DFT results

Bi [P-3c1]
functional: r2SCAN+rVV10
energy of formation: 0.1 eV per atom

MnVBO4 [Pnma]
functional: r2SCAN+U
density: 4.34 g/cm³
energy above competing phases: 16 meV/atom

yttrium titanium nitride (Y2TiN2) [I4/mmm], compare: mixture
functional: BEEF-vdW
formation energy in BEEF-vdW: -1.329 eV per atom
spread of the formation energy over BEEF-vdW's ensemble: 0.211 eV per atom
spread of the energy above the mixture of its competing phases: 10 meV per atom
share of the ensemble in which it lies below the mixture of its competing phases: 0.00 %

Ni2SeS [Pbcm]
functional: r2SCAN+rVV10
theoretical least direct gap: 0.43 eV

In2Al intermetallic [P4/mbm]
functional: r2SCAN
net moment: 0.0 μB per atom

CrNb5O6 [P4/mmm]
functional: r2SCAN
density: 6.97 g/cm³
cohesive energy: 6.53 eV/atom
states at Fermi level: 0.339 per eV per atom

Hg2XeF6 [Cmce], (150) facet
functional: r2SCAN
remark: perhaps lowered by a distortion
surface energy: 0.2 J/m²

Co3Ni4Pt [Amm2]
functional: r2SCAN
density: 11.11 g/cm³
energy above competing phases: 41 meV/atom
cohesive energy: 4.83 eV/atom
states at Fermi level: 0.89 per eV per atom